Computed values

With DFT (r2SCAN), we obtain for CaO$_4$U (I4$_1$/amd) (nonmagnetic calculation) a ρ$_{calc}$ of 7.69 g cm⁻³ and an E$_{coh}$ of 6.54 eV per atom. Experimentally, CaO4U (R-3m) has a density of 7.45 g/cm³.